DFT results

Task: estimate the DFT (r2SCAN) result for Ca1 Cu1 S2 Se1 Y1 [Cmcm].
Answer: average volume per atom 21.9 Å3/atom

Q: What does r2SCAN+rVV10 give for C10H6Br4Cl2CuN2 [C2/c]?
A: The average volume per atom is 15.0 Å3/atom.

Q: What does DFT (r2SCAN) give for MgTiCoIr intermetallic [F-43m]?
A: The average volume per atom is 14.0 Å3/atom.

Task: estimate the r2SCAN+rVV10 result for C17H16OS [P-1].
Answer: average volume per atom 9.3 Å3/atom